{"compound": "isolated Mn adatom on an h-BN monolayer", "method": "transition-state theory on rev-vdW-DF2", "remark": "the same calculation in r2SCAN+rVV10 missed its lab check on barriers; a closer site of lower spin may have been missed; the prefactor is assumed, and may be tenfold off; only a scale, as the barrier is under 3 kT", "rate per path of hopping in the easiest direction (25 °C) [s⁻¹]": 6e+12, "rate per path of hopping in the easiest direction (100 °C) [s⁻¹]": 7.5e+12, "rate per path of hopping in the easiest direction (250 °C) [s⁻¹]": 1.1e+13, "rate per path of hopping in the easiest direction (400 °C) [s⁻¹]": 1.4e+13}